Computed values

AuPdSn₂ in No. 164, using the AuInSn₂ cell parameters by PBEsol -> D(E) averaged from about 0.2 eV below to about 0.2 eV above EF 0.458 states/eV per atom, average band velocity magnitude at EF 8.058 10⁵ m/s
ReB2-type WB₂ by PBEsol -> D(E) averaged from about 0.2 eV below to about 0.2 eV above EF 0.122 states/eV per atom
AlAg in No. 166 by r²SCAN -> D(E) averaged from about 0.2 eV below to about 0.2 eV above EF 0.294 states/eV per atom, average band velocity magnitude at EF 10.47 10⁵ m/s
HfSi₂ in No. 70, using the TiSi₂ cell parameters by r²SCAN -> D(E) averaged from about 0.2 eV below to about 0.2 eV above EF 0.260 states/eV per atom
MnFeCo2Ni4 in Pmm2, -1% uniaxial strain along [100] by PBE -> D(E) averaged from about 0.2 eV below to about 0.2 eV above EF 0.982 states/eV per atom, spin polarization around the Fermi energy -28.13 %, highest spin moment of any atom 3.045 μB, E(ε) − E(0) 0.634 meV/atom, tension-positive uniaxial stress -1.343 GPa
TiSi2C2Sn in P3m1 by PBEsol -> D(E) averaged from about 0.2 eV below to about 0.2 eV above EF 0.489 states/eV per atom, spin polarization around the Fermi energy 30.68 %, highest spin moment of any atom 0.305 μB
BaNi2As2 in C2/m, -1.2% biaxial strain in the (001) plane by PBE -> D(E) averaged from about 0.2 eV below to about 0.2 eV above EF 0.693 states/eV per atom
SrSn₃ in No. 221 by PBEsol (remark: doubtful) -> D(E) averaged from about 0.2 eV below to about 0.2 eV above EF 0.336 states/eV per atom, average band velocity magnitude at EF 5.150 10⁵ m/s
MoZrS₄ in No. 65 by AM05 -> D(E) averaged from about 0.2 eV below to about 0.2 eV above EF 0.768 states/eV per atom
CoCu in No. 156, +0.75% biaxial strain parallel to (0001) by WC -> D(E) averaged from about 0.2 eV below to about 0.2 eV above EF 0.719 states/eV per atom, spin polarization around the Fermi energy -52.65 %, highest spin moment of any atom 1.659 μB
HAsTe3 in R-3 by PBE+D3(BJ) -> D(E) averaged from about 0.2 eV below to about 0.2 eV above EF 0.488 states/eV per atom
NbSF₂ in No. 123, biaxially strained by -4.5% in the (001) plane, cell otherwise fixed by MS2 -> D(E) averaged from about 0.2 eV below to about 0.2 eV above EF 0.382 states/eV per atom, average band velocity magnitude at EF 5.764 10⁵ m/s, E(ε) − E(0) 81.04 meV/atom, half-trace of the in-plane stress tensor (compression negative) -16.60 GPa
C16 Zr₂Ni in No. 140, -3% [100] uniaxial strain by PBE -> D(E) averaged from about 0.2 eV below to about 0.2 eV above EF 1.075 states/eV per atom, E(ε) − E(0) 3.509 meV/atom, tension-positive uniaxial stress -1.968 GPa
Si₃Ge₂Sn in No. 156, -1.2% biaxial strain parallel to (101̄0) by PBE -> D(E) averaged from about 0.2 eV below to about 0.2 eV above EF 0.083 states/eV per atom, E(ε) − E(0) 2.991 meV/atom, half-trace of the in-plane stress tensor (compression negative) -1.708 GPa
Nb₄TaN₅ in No. 187, -2% [0001] uniaxial strain by PBEsol -> D(E) averaged from about 0.2 eV below to about 0.2 eV above EF 0.118 states/eV per atom, E(ε) − E(0) 10.80 meV/atom, tension-positive uniaxial stress -16.04 GPa
PbSiGe₂ in No. 25 by r²SCAN -> D(E) averaged from about 0.2 eV below to about 0.2 eV above EF 0.045 states/eV per atom